First-principles data

When BaSrB2O5 in P1 is calculated with r2SCAN+D4, the electron effective mass m* is 0.53 m₀.
We ran DFT-PBEsol on Mg5SSe4 in Immm (remark: doubtful) and found that its electron effective mass m* is 0.29 m₀.
We ran DFT-r2SCAN on Pb2HfO4 in P42/mbc and found that its electron effective mass m* is 0.51 m₀.
We ran BLYP on Na2CdS2 in P3m1 and found that its electron effective mass m* is 0.17 m₀.
We ran DFT (LDA) on LiTaO2 in P63/mmc (remark: doubtful) and found that its electron effective mass m* is 2.07 m₀.
When LiRuBr4 in I-4 is calculated with r2SCAN+rVV10, the electron effective mass m* is 2.66 m₀.
When AgGaSTe in I212121 is calculated with r2SCAN-L, the electron effective mass m* is 0.13 m₀.
We ran DFT-HSE06 on Sc2Se3 in R-3c and found that its electron effective mass m* is 0.97 m₀.
We ran r2SCAN+rVV10+SOC on Be2Ge2P3Sb in C2 and found that its electron effective mass m* is 0.34 m₀.
When Al3GaTeSe2S in Pm is calculated with HSE06+D3(BJ) (remark: doubtful), the electron effective mass m* is 0.40 m₀.
When Rb3ScCl6 in R-3 is calculated with DFT-PBEsol (remark: doubtful), the electron effective mass m* is 3.49 m₀.
When Hf3TiS8 in C2/m is calculated with DFT-r2SCAN, the electron effective mass m* is 0.29 m₀.
We ran DFT-PBEsol on LaInSe3 in Pnma and found that its electron effective mass m* is 0.34 m₀.
When Sn2Hg2ZnS5 in R3m is calculated with DFT-HSE06, the electron effective mass m* is 0.84 m₀.
We ran AM05 on Ga4BP5 in R3m and found that its electron effective mass m* is 0.25 m₀.
When Ba3GeS2O3 in R3m is calculated with DFT-HSE06, the electron effective mass m* is 0.44 m₀.
When TlSbF4 in C2 is calculated with DFT-PBEsol, the electron effective mass m* is 0.90 m₀.
When Cs2K2BeAs2 in R-3m is calculated with SCAN, the electron effective mass m* is 0.29 m₀.
We ran TASK on LiIrSe2 in P-3m1 (remark: doubtful) and found that its electron effective mass m* is 0.58 m₀.
When LiLu2TaO6 in P21/c is calculated with DFT-r2SCAN, the electron effective mass m* is 1.33 m₀.
When ZnC4H4S4 in C2 is calculated with r2SCAN+D3(BJ)-ATM (remark: doubtful), the electron effective mass m* is 2.06 m₀.
We ran DFT-HSE06 on KNaHOCl in Pm and found that its electron effective mass m* is 0.45 m₀.
We ran DFT (LDA) on NaIn2I3 in Immm and found that its electron effective mass m* is 0.32 m₀.
We ran MS-B86bl on LiKSTe4 in I-4 and found that its electron effective mass m* is 0.76 m₀.
When MgCd3S2Te2 in Fmm2 is calculated with DFT (LDA), the electron effective mass m* is 0.10 m₀.
When HfSi2GeO8 in Cmm2 is calculated with DFT-PBEsol, the electron effective mass m* is 0.43 m₀.
We ran DFT-r2SCAN on KNaCdSnS4 in I-4 and found that its electron effective mass m* is 0.32 m₀.
When MgHgZn3S3Te2 in Cm is calculated with DFT-r2SCAN, the electron effective mass m* is 0.15 m₀.
When CsIBr6 in R-3m is calculated with DFT-PBEsol (remark: doubtful), the electron effective mass m* is 0.30 m₀.
When CdPbSSe in P-6m2 is calculated with r2SCAN+rVV10 (remark: doubtful), the electron effective mass m* is 0.14 m₀.
When Sr2Ca2Mg2Sb2AsP in Cm is calculated with DFT-r2SCAN, the electron effective mass m* is 0.32 m₀.
When Cs2SnBr3ClI2 in Fmm2 is calculated with DFT-PBEsol, the electron effective mass m* is 0.30 m₀.